CrGe (chromium monogermanide) (No. 198), +1% (001) biaxial strain / HISS / computed band gap: 0.0 eV
SnInIBr2 (No. 12) / DFT (PBEsol) (remark: doubtful) / static dielectric constant: 26
Fe2Mn (No. 63), +1.2% (100) biaxial strain / DFT-LDA / computed band gap: 0.0 eV
BeHgS2 (Pmc21) / r2SCAN meta-GGA / hole mass (harmonic mean over directions): 0.515 m_e
Y2AgCu (P4/mmm) / PET-MAD-S 1.6 (machine-learned potential) / lowest optical phonon at the zone centre (negative if imaginary): 52.46 cm⁻¹
NbHfAs (No. 129) / PET-OMAD-S (machine-learned potential) / formation energy: -0.7 eV/atom
ZnCd4S5 (No. 160) / PBEsol0 / computed smallest direct gap: 2.758 eV
MgZnCd2S3Se (Cm) / DFT (PBEsol) / mean electron effective mass: 0.14 m_e
FeNbAs (No. 216) / DFT (PBEsol) / volume: 15 Å³/atom
Al2NP (P3m1), -0.5% biaxial strain in the (0001) plane / vdW-DF2 (remark: doubtful: the gap is so narrow that the bands may be crossed or inverted) / computed smallest direct gap: 0.105 eV
BiZrLaO6 (No. 149), same cell size and shape as LaZrSbO6 / r2SCAN meta-GGA / computed smallest direct gap: 2.771 eV
I3BrCl4 (No. 6) / r2SCAN+D3(BJ) / hole mass (harmonic mean over directions): 1.846 m_e / shear modulus (Hill average): 4.78 GPa / Young's modulus (Hill average): 12.25 GPa / highest zone-centre vibration of the computed cell: 328.1 cm⁻¹ / energy of mixing from ICl and BrCl in the Cm structure: 15.06 meV/atom / Poisson's ratio (Hill average): 0.282
Al3Cu2Nb (No. 123) / DFT (PBEsol) / bulk modulus: 140 GPa
Au2TaScCa (No. 119) / DFT (PBEsol) / lowest optical phonon at the zone centre (negative if imaginary): 73.19 cm⁻¹
In6P2AsSb3 (No. 156) / HISS+SOC (remark: doubtful: so small a gap may close between the k-points) / computed band gap: 0.0 eV
PtSnHfSe6 (No. 146), +1.2% (0001) biaxial strain / PET-OMat-S+D3(BJ) (machine-learned potential) / energy relative to the unstrained cell: 2.276 meV/atom / mean in-plane stress, positive in tension: 1.260 GPa
In3Ga2As5 (Imm2) / r2SCAN meta-GGA (remark: doubtful: the gap is so narrow that the bands may be inverted) / mean electron effective mass: 0.02 m_e; vs experiment: Ga0.4In0.6As (alloy, F-43m): electron mass 0.038 m_e (300 K, n-type, n = 1e18 to 1e19 cm-3, infrared reflectivity)
Al3Co4Ge (No. 123) / PET-OMat-S (machine-learned potential) / lowest optical phonon at the zone centre (negative if imaginary): 101.4 cm⁻¹
InZnBa4 (No. 123) / r2SCAN meta-GGA / density: 4.371 g/cm³ / mean distance to the nearest neighbour: 3.572 Å / lattice constant a: 4.227 Å / lattice constant c: 15.51 Å / mean distance from the Ba site to its first shell of neighbours: 4.044 Å
SrAl2S4 (strontium thioaluminate) (No. 97), same cell size and shape as BaAl2S4 / DD-r2SCANH / computed band gap: 5.6 eV
Sr2Al7GaS14 (P1) / CAM-B3LYP (remark: doubtful: it includes the strain energy of another functional's geometry) / energy of mixing from SrGa4S7 and SrAl4S7 in the C2/c structure: -0.315 meV/atom
NbNiTe (No. 156) / BEEF-vdW / volume: 19 Å³/atom
Pb3HgSTe3 (Amm2) / DFT (PBEsol) / lowest optical phonon at the zone centre (negative if imaginary): 25.85 cm⁻¹ / mean lattice thermal conductivity at 300 K: 0.760 W/(m K) / mean lattice thermal conductivity at 300 K with a single isotope of each element: 0.763 W/(m K)
In3P2Sb (P3m1), on the lattice of In3P2As / HSE06 hybrid DFT / computed smallest direct gap: 0.268 eV
Cd2YbSb2 (No. 164) / r2SCAN meta-GGA (remark: 4f levels left out) / density of states within about 0.2 eV of the Fermi level: 1.616 states/eV per atom
BiSnIn2Au (No. 156) / HSE06 hybrid DFT (remark: without LO-TO splitting) / highest zone-center phonon frequency: 133 cm-1
HgMg3Se4 (No. 215) / r2SCAN meta-GGA (remark: doubtful: two programs disagree under PBEsol; without LO-TO splitting) / highest zone-center phonon frequency: 299 cm-1
Sn2Cu2As3Sb (No. 5) / DFT (PBEsol) (remark: without LO-TO splitting) / highest zone-center phonon frequency: 255 cm-1
o-hafnia (No. 29) / r2SCAN meta-GGA / static dielectric constant: 22; vs experiment: HfO2 (orthorhombic ferroelectric, Pca21): static permittivity 30 (approximate value, polycrystalline film)
Au2Ba5O8 (No. 139) / HSE12s / computed smallest direct gap: 3.126 eV
OsRb2O2F4 (No. 12), [010]–[100] shear strain: +0.75% / DFT (PBEsol) (remark: doubtful) / static dielectric constant: 9
Zr2SiGeTeSe (No. 25) / DFT (PBEsol) / highest zone-centre vibration of the computed cell: 317.0 cm⁻¹ / energy of mixing from Zr2Si2TeSe and Zr2Ge2TeSe in the P4mm structure: 4.409 meV/atom